Computed values

optB88-vdW run on LiBaSrCuO4 in Pmmm finished: energy relative to the composition-weighted average of LiSr2CuO4 and LiBa2CuO4 in their P4/mmm forms = 13.07 meV atom⁻¹